| compound | symmetry | case | theory | calculated direct band gap [eV] |
|---|---|---|---|---|
| hexagonal FeLiN | P63mc | +1.5% [0001] uniaxial strain | HSE | 1.516 |